Calculated properties

Q: What does r²SCAN give for Ca2Pd3Au3 [Pmmm]?
A: The zz component of the Ca electric-field-gradient tensor in its principal axis system is 0.15 ×10²¹ V/m², the EFG asymmetry (Ca) is 0.28, the unsigned quadrupole coupling constant (QCC) of Ca is 0.151 MHz and the position of the highest-frequency peak in the calcium NQR spectrum is 0.032 MHz.